Calculated properties

pristine Ru(0001), reaction [CH3O3S]* + HfCl4 → Cl* + [CH3O3S]HfCl3* at a full inhibitor layer of methanesulfonic acid (bound by MeSO3H → CH3SO3* + ½ H2; 5.7 per nm²), less one molecule per cell,, at a gas pressure of 10 Pa, in a 1.57 nm² simulation cell; transition-state theory on r2SCAN+rVV10 (remark: not checked against measurements; from a constrained structure, not a true saddle; the top may be a constrained point on the way into the layer; with estimated vibrations); log10 of the attempt frequency for reaction from the adsorbed state in s⁻¹ at 250 °C 13.2
model native oxide of Mo: a-MoO₃, 4.1 OH nm⁻², reaction O-[C4H12NSi]* + Ru(EtCp)2 → O-Ru(EtCp)* + [C4H12NSi]EtCp (Ru(EtCp)2 = bis(ethylcyclopentadienyl)ruthenium) at a full inhibitor layer of bis(dimethylamino)dimethylsilane (bound by SiMe2(NMe2)2 + H* → SiC4H12N* + C2H7N; 2.0 per nm²), less one molecule per cell,, at a gas pressure of 10 Pa, in a 1.46 nm² simulation cell; transition-state theory on r2SCAN+rVV10 (remark: not checked against measurements; from a constrained structure, not a true saddle; its electronic state is in doubt; one patch of a glass that a learned potential made; the adsorbed precursor is ionized, so this holds only at about one per cell; with estimated vibrations); log10 of the attempt frequency for reaction from the adsorbed state in s⁻¹ at 250 °C 13.5; log10 k_fwd (k_fwd in s⁻¹, adsorbed reactant) at 250 °C -19.9
clean c-TaN(100), distorted, reaction Ru(dmbd)(CO)3 → C9H9O3Ru* + H* (by C-H scission, with the H going to the surface's N; Ru(dmbd)(CO)3 = tricarbonyl(2,3-dimethylbutadiene)ruthenium), at a gas pressure of 10 Pa, in a 1.54 nm² simulation cell; transition-state theory on r2SCAN+rVV10 (remark: this method missed its lab check on sticking probabilities; a structure isn't fully relaxed; includes a rearrangement of the surface; its electronic state is in doubt; the adsorbed molecule has a nearly broken bond; the ideal slab's distortion is peculiar to this cell; with estimated vibrations); log10 of the attempt frequency for reaction from the adsorbed state in s⁻¹ at 250 °C 13.6; log10 k_fwd (k_fwd in s⁻¹, adsorbed reactant) at 250 °C -4.0
β-Si3N4(0001) with 6.0 OH and 6.0 NH per nm², carrying the product of O-H* + Ru(cymene)(chd) → O-Ru(cymene)(chd·H)*, reaction Ru(cymene)(chd·H)* + H2 → Ru(chd·H)(H2)* + cymene, 1.50 nm² cell, gas at 10 Pa; transition-state theory on r2SCAN+rVV10 (remark: not checked against measurements; a lower path may exist; from a constrained structure, not a true saddle; the slab has a lower form; with estimated vibrations); log10 of the attempt frequency for reaction from the adsorbed state in s⁻¹ at 250 °C 13.2; log10 k_fwd (k_fwd in s⁻¹, adsorbed reactant) at 250 °C -1.3
Ge(100)-(2×1), with one H on each dimer atom, reaction MoO2Cl2 → MoO2Cl2* (in which the surface's Ge-Ge bond parts), 1.28 nm² cell, gas at 10 Pa; transition-state theory on r2SCAN+rVV10 (remark: this method missed its lab check on sticking probabilities; with estimated vibrations); log10 of the attempt frequency for reaction from the adsorbed state in s⁻¹ at 250 °C 12.2; log10 k_fwd (k_fwd in s⁻¹, adsorbed reactant) at 250 °C -1.2
NH₂- and H-passivated Si(100)-(2×1) with one of each on every dimer and the NH₂ groups lined up on a single side of the row, reaction N-H* + Hf(MeCp)2Me(OMe) → N-Hf(MeCp)2Me* + MeOH (Hf(MeCp)2Me(OMe) = methoxo(methyl)bis(methylcyclopentadienyl)hafnium), at a gas pressure of 10 Pa, in a 1.18 nm² simulation cell; transition-state theory on r2SCAN+rVV10 (remark: this method missed its lab check on sticking probabilities; a lower path may exist; crowded by its periodic images; with estimated vibrations); log10 of the attempt frequency for reaction from the adsorbed state in s⁻¹ at 250 °C 11.4; log10 k_fwd (k_fwd in s⁻¹, adsorbed reactant) at 250 °C 1.1
pristine W(110), reaction HfCpCl3 → Hf(C5H5)Cl2* + Cl* (HfCpCl3 = trichloro(cyclopentadienyl)hafnium) at a full inhibitor layer of butanethiol (bound by BuSH → C4H9S* + ½ H2; 6.1 per nm²), less one molecule per cell,, at a gas pressure of 10 Pa, in a 1.48 nm² simulation cell; transition-state theory on r2SCAN+rVV10 (remark: not checked against measurements; from a constrained structure, not a true saddle; the inhibitors move aside, over an unknown barrier; the reference layer relaxed to a lower form; the top may be a constrained point on the way into the layer; with estimated vibrations); log10 of the attempt frequency for reaction from the adsorbed state in s⁻¹ at 250 °C 12.1; log10 k_fwd (k_fwd in s⁻¹, adsorbed reactant) at 250 °C -6.4
amorphous Al2O3 with 7.2 OH per nm², reaction O-[C3H9Si]* + WOCl4 → O-WCl4(O[C3H9Si])* at a full inhibitor layer of (dimethylamino)trimethylsilane (bound by SiMe3(NMe2) + H* → SiC3H9* + C2H7N; 2.7 per nm²), 1.11 nm² cell, gas at 10 Pa; transition-state theory on r2SCAN+rVV10 (remark: not checked against measurements; one patch of a glass that a learned potential made; the slab has a lower form; with estimated vibrations); log10 of the attempt frequency for reaction from the adsorbed state in s⁻¹ at 400 °C 11.6; log10 k_fwd (k_fwd in s⁻¹, adsorbed reactant) at 400 °C 0.5
pristine Cu(111), reaction [C2H3O2]* + HfCp(OMe)3 → OMe* + [C2H3O2]Hf(C5H5)(OMe)2* (HfCp(OMe)3 = (cyclopentadienyl)trimethoxohafnium) at a full inhibitor layer of acetic acid (bound by AcOH → C2H3O2* + ½ H2; 6.7 per nm²), less one molecule per cell,, at a gas pressure of 10 Pa, in a 1.48 nm² simulation cell; transition-state theory on r2SCAN+rVV10 (remark: not checked against measurements; with estimated vibrations); log10 of the attempt frequency for reaction from the adsorbed state in s⁻¹ at 250 °C 10.5; log10 k_fwd (k_fwd in s⁻¹, adsorbed reactant) at 250 °C 0.7
Mo(110) surface covered by half a monolayer of oxygen on triply coordinated sites in a (2×1) pattern, reaction Hf(NMe2)4 → HfC6H18N3* + C2H6N* (Hf(NMe2)4 = tetrakis(dimethylamido)hafnium) at a full inhibitor layer of butanethiol (bound by BuSH → C4H9S* + ½ H2; 5.0 per nm²), at a gas pressure of 10 Pa, in a 1.82 nm² simulation cell; transition-state theory on r2SCAN+rVV10 (remark: not checked against measurements; from a constrained structure, not a true saddle; the inhibitors move aside, over an unknown barrier; with estimated vibrations); log10 of the attempt frequency for reaction from the adsorbed state in s⁻¹ at 250 °C 7.8; log10 k_fwd (k_fwd in s⁻¹, adsorbed reactant) at 250 °C -50.6
a-HfO₂ (6.7 OH/nm²), reaction HfCl4 → HfCl3* + Cl* at a full inhibitor layer of phenylphosphonic acid (bound by PhPO3H2 + OH* → PC6H5O3* + H* + H2O; 3.3 per nm²), less one molecule per cell,, at a gas pressure of 10 Pa, in a 1.19 nm² simulation cell; transition-state theory on r2SCAN+rVV10 (remark: not checked against measurements; one patch of a glass that a learned potential made; with estimated vibrations); log10 of the attempt frequency for reaction from the adsorbed state in s⁻¹ at 250 °C 12.2; log10 k_fwd (k_fwd in s⁻¹, adsorbed reactant) at 250 °C 2.5
hydroxylated monoclinic ZrO2(-111), with 4.5 bridging OH per nm², carrying the product of O-H* + MoO2(acac)2 → O-MoO2(acac)* + Hacac, reaction MoO2(acac)* + H2 → MoHO(OH)(acac)*, at a gas pressure of 10 Pa, in a 1.33 nm² simulation cell; transition-state theory on r2SCAN+rVV10 (remark: not checked against measurements; with estimated vibrations); log10 of the attempt frequency for reaction from the adsorbed state in s⁻¹ at 250 °C 11.5; log10 k_fwd (k_fwd in s⁻¹, adsorbed reactant) at 250 °C -2.2
bare Pt(111), reaction HfCl4 → HfCl3* + Cl* at a full inhibitor layer of butylphosphonic acid (bound by BuPO3H2 → PC4H10O3* + ½ H2; 4.8 per nm²), 1.67 nm² cell, gas at 10 Pa; transition-state theory on r2SCAN+rVV10 (remark: not checked against measurements; from a constrained structure, not a true saddle; the inhibitors move aside, over an unknown barrier; with estimated vibrations); log10 of the attempt frequency for reaction from the adsorbed state in s⁻¹ at 250 °C 13.1; log10 k_fwd (k_fwd in s⁻¹, adsorbed reactant) at 250 °C -6.8
a-SiO₂ (4.1 OH/nm²), reaction O-[C3H9Si]* + ZrCp(NMe2)3 → O-Zr(C5H5)(NMe2)2* + [C3H9Si]NMe2 (ZrCp(NMe2)3 = (cyclopentadienyl)tris(dimethylamido)zirconium) at a full inhibitor layer of (dimethylamino)trimethylsilane (bound by SiMe3(NMe2) + H* → SiC3H9* + C2H7N; 2.8 per nm²), less one molecule per cell,, at a gas pressure of 10 Pa, in a 1.45 nm² simulation cell; transition-state theory on r2SCAN+rVV10 (remark: not checked against measurements; a higher saddle may lie on the way; from a constrained structure, not a true saddle; one patch of a glass that a learned potential made; the slab has a lower form; with estimated vibrations); log10 of the attempt frequency for reaction from the adsorbed state in s⁻¹ at 250 °C 11.7; log10 k_fwd (k_fwd in s⁻¹, adsorbed reactant) at 250 °C -14.2
wurtzite CoO(0001) with 5.7 bridging OH per nm² (a model of native cobalt oxide), reaction HfCl4 → HfCl3* + Cl* at a full inhibitor layer of butylphosphonic acid (bound by BuPO3H2 → PC4H10O3* + H*; 2.8 per nm²), at a gas pressure of 10 Pa, in a 1.40 nm² simulation cell; transition-state theory on r2SCAN+rVV10 (remark: not checked against measurements; a higher saddle may lie on the way; from a constrained structure, not a true saddle; with estimated vibrations); log10 of the attempt frequency for reaction from the adsorbed state in s⁻¹ at 250 °C 13.6; log10 k_fwd (k_fwd in s⁻¹, adsorbed reactant) at 250 °C 8.5
pristine (100) surface of TiN, reaction AlHMe2 → C2H6Al* + H* (by C-H scission, on the surface's metal atoms; AlHMe2 = hydridodimethylaluminium) at a full inhibitor layer of butanethiol (bound by BuSH → C4H9S* + ½ H2; 5.6 per nm²), at a gas pressure of 10 Pa, in a 1.78 nm² simulation cell; transition-state theory on r2SCAN+rVV10 (remark: not checked against measurements; an unconfirmed saddle; its electronic state is in doubt; other bonds change too; the inhibitors move aside, over an unknown barrier; the reference layer relaxed to a lower form; with estimated vibrations); log10 of the attempt frequency for reaction from the adsorbed state in s⁻¹ at 250 °C 9.2; log10 k_fwd (k_fwd in s⁻¹, adsorbed reactant) at 250 °C -9.2
clean (010) surface of orthorhombic NiSi (Pnma, b < a and b < c), reaction [C4H9S]* + Hf(NMe2)4 → NMe2* + [C4H9S]Hf(NMe2)3 (Hf(NMe2)4 = tetrakis(dimethylamido)hafnium) at a full inhibitor layer of butanethiol (bound by BuSH → C4H9S* + H*; 4.4 per nm²), at a gas pressure of 10 Pa, in a 1.13 nm² simulation cell; transition-state theory on r2SCAN+rVV10 (remark: not checked against measurements; crowded by its periodic images; from a constrained structure, not a true saddle; the slab has a lower form; with estimated vibrations); log10 of the attempt frequency for reaction from the adsorbed state in s⁻¹ at 250 °C 8.2; log10 k_fwd (k_fwd in s⁻¹, adsorbed reactant) at 250 °C -31.6
pristine Rh(111), reaction MoO2Cl2 → MoO2Cl* + Cl* at a full inhibitor layer of butanethiol (bound by BuSH → C4H9S* + ½ H2; 7.0 per nm²), less one molecule per cell,, at a gas pressure of 10 Pa, in a 0.99 nm² simulation cell; transition-state theory on r2SCAN+rVV10 (remark: not checked against measurements; r2SCAN+rVV10's magnetism here may be an artefact; the reference layer relaxed to a lower form; with estimated vibrations); log10 of the attempt frequency for reaction from the adsorbed state in s⁻¹ at 400 °C 12.6; log10 k_fwd (k_fwd in s⁻¹, adsorbed reactant) at 400 °C 0.5